First-principles data

When a C atom (in C5H13O2Si; bonded to 3 H and O; one of 2 alike) of the adsorbed product of the step Si-H* + Si(nPr)(OMe)3 → Si-Si(nPr)(OMe)2* + MeOH on H/Si(100)-(2×1) (1 ML, one H per dimer atom) (at a coverage of 0.85/nm²) is calculated with PBEsol ΔSCF on r2SCAN+rVV10 geometries (remark: not checked against measurements; the product may have lower forms), the core-level C 1s binding-energy shift (relative to C bonded to 3 H and O in gaseous Si(nPr)(OMe)3) is -1.44 eV.
We ran r2SCAN ΔSCF on r2SCAN+rVV10 geometries on a C atom (in C3H5O2; bonded to 3 H and C) of reacted EtCOOH (split into C3H5O2 (on Ti) and H (on Ti)) on clean (100) surface of TiN (at a coverage of 0.86/nm²) (remark: not checked against measurements; other products may be lower; the hole is probably overscreened in this small cell; a charge-transfer final state, so the main line may lie higher) and found that its C 1s core-electron binding energy shift (ΔCEBE) from C bonded to 3 H and C in an isolated EtCOOH molecule, with the adsorbate-free slab's work function added is -1.97 eV and its final-state (screening) part of the C 1s shift (relative to C bonded to 3 H and C in gaseous EtCOOH, after adding the adsorbate-free surface's work function) is -1.14 eV.
When a C atom (in C2H6Al; bonded to 3 H and Al) of reacted AlMe2Cl (split into C2H6Al (on Al and F) and Cl (on Al)) on partially F-terminated AlN(0001) (three F to every four top Al atoms) (at a coverage of 1.00/nm²) is calculated with HSE06 ΔSCF on r2SCAN+rVV10 geometries (remark: not checked against measurements; the slab has an unscreened polarization field; other products may be lower), the C 1s core-level shift (CLS) referenced to C coordinated by 3 H and Al in the free AlMe2Cl molecule is -0.21 eV.
We ran r2SCAN ΔSCF on r2SCAN+rVV10 geometries on a C atom (bonded to 3 H and Ga; one of 3 alike) of intact adsorbed GaMe3 on amorphous Si3N4 with 4.3 NH2 and 4.3 NH per nm² (coverage 0.86 per nm²) (remark: not checked against measurements; one small patch, and a learned potential made the glass; the surface is metastable, as it has a lower form) and found that its C 1s BE shift relative to C coordinated to 3 H and one Ga in trimethylgallium (TMG) vapor is -2.27 eV, its initial-state part of the C 1s shift (relative to C bonded to 3 H and Ga in gaseous GaMe3) is -1.02 eV and its final-state (screening) part of the C 1s shift (relative to C bonded to 3 H and Ga in gaseous GaMe3) is -1.25 eV.
We ran r2SCAN ΔSCF on r2SCAN+rVV10 geometries on a C atom (in C5H9N2, which has no bond to the surface; bonded to H, C and N; one of 2 alike) of reacted 1,3-dimethylimidazol-2-ylidene (turned into C5H9N2 (with H from the slab, with no bond to the surface)) on OH-terminated 4H-SiC(0001) (one OH per surface Si atom) (at a coverage of 1.02/nm²) (remark: not checked against measurements; an idealized termination; other products may be lower) and found that its core-level C 1s binding-energy shift (relative to C bonded to H, C and N in gaseous IMe) is 1.57 eV, its initial-state part of the C 1s shift (relative to C bonded to H, C and N in gaseous IMe) is 2.48 eV and its final-state (screening) part of the C 1s shift (relative to C bonded to H, C and N in gaseous IMe) is -0.91 eV.
We ran PBEsol ΔSCF on r2SCAN+rVV10 geometries on a C atom (bonded to H and 2 N; C-N 1.32 to 1.34 Å) of intact adsorbed 1,2,4-triazole on Ru(0001)-(1×1)-H with H in all fcc hollows (at a coverage of 0.99/nm²) (remark: not checked against measurements; a charge-transfer final state, so the main line may lie higher) and found that its core-level C 1s binding-energy shift (relative to C bonded to H and 2 N in gaseous triazole, 1.32 and 1.34 Å from its heavy neighbours, after adding the adsorbate-free surface's work function) is -1.39 eV.
When the V_O-C_O complex in monoclinic hafnium oxide (charge -2, on the O site with 4 Hf at 2.14 to 2.25 Å, atom: C with 4 Hf at 2.08 to 2.15 Å and 1 O at 2.63 Å, part of the defect) is calculated with HSE06 ΔSCF on r2SCAN geometries (remark: such values missed their lab check), the C 1s binding energy minus that of interstitial carbon in charge state +4 is -12.47 eV.
When a C atom (bonded to 3 Si at 1.78 to 1.79 Å; 0.0 Å from the defect's centre; 0.8 Å into the 4H-SiC from the interface at the C face (000-1) of 4H-SiC) at a C dangling bond (backed by three Si) (charge -1; 0.8 Å into the 4H-SiC from the interface at the C face (000-1) of 4H-SiC) in a stack of SiO2 on the polar faces of 4H-SiC (model 3) is calculated with HSE06 ΔSCF (remark: atoms' shifts narrowly missed their lab check; one small model of the interface), the XPS binding-energy shift of C 1s from the same atom's defect-free value is -2.51 eV.
When a C atom (in C9H17HfN2O3; bonded to H, 2 C and Hf) of the adsorbed product of the step O-Hf(C5H5)(NMe2)2* + O3 → O-Hf(NMe2)2(C5H5O3)* (earlier: HfCp(NMe2)3 binds at O-H and loses NMe2 as HNMe2) on α-cristobalite SiO2(101) with 4.9 single silanols per nm² (coverage 0.61 per nm²) is calculated with r2SCAN ΔSCF on r2SCAN+rVV10 geometries (remark: not checked against measurements; the product may have lower forms), the C 1s ΔBE relative to C bound to H, 2 C and Hf in gaseous CpHf[N(CH3)2]3 is -0.90 eV, the initial-state part of the C 1s shift (relative to C bonded to H, 2 C and Hf in gaseous HfCp(NMe2)3) is -0.30 eV and the final-state (screening) part of the C 1s shift (relative to C bonded to H, 2 C and Hf in gaseous HfCp(NMe2)3) is -0.60 eV.
When a C atom (bonded to O and 2 C, and to W of the surface) of intact adsorbed acetone on adsorbate-free W(110) (at a coverage of 0.88/nm²) is calculated with RPBE ΔSCF on r2SCAN+rVV10 geometries (remark: not checked against measurements), the core-level C 1s binding-energy shift (relative to C bonded to O and 2 C in gaseous acetone, after adding the adsorbate-free surface's work function) is -3.70 eV.
When a C atom (bonded to 2 O and C) of intact adsorbed acetic acid on buckled-dimer Si0.5Ge0.5(100)p(2×2) surface without adsorbates (at a coverage of 0.82/nm²) is calculated with r2SCAN ΔSCF on r2SCAN+rVV10 geometries (remark: not checked against measurements; one random arrangement of the alloy; less sure, as electrons probably drifted into a level that the hole pulls down), the C 1s XPS chemical shift referenced to the C atom bonded to C and 2 O in the free AcOH molecule is -1.75 eV and the final-state contribution to the C 1s core-level shift relative to C bonded to 2 O and C in gas-phase AcOH is -4.30 eV.
When a C atom (in C2H6N; bonded to 3 H and N; one of 2 alike) of the adsorbed product of the step Ta(NMe2)5 → Ta(NMe2)4* + NMe2* on bare a-InGaZnO4 (at a coverage of 0.86/nm²) is calculated with r2SCAN ΔSCF on r2SCAN+rVV10 geometries (remark: not checked against measurements; one small patch, and a learned potential made the glass; the product may have lower forms), the core-level C 1s binding-energy shift (relative to C bonded to 3 H and N in gaseous Ta(NMe2)5) is 0.43 eV, the initial-state part of the C 1s shift (relative to C bonded to 3 H and N in gaseous Ta(NMe2)5) is 1.38 eV and the final-state (screening) part of the C 1s shift (relative to C bonded to 3 H and N in gaseous Ta(NMe2)5) is -0.95 eV.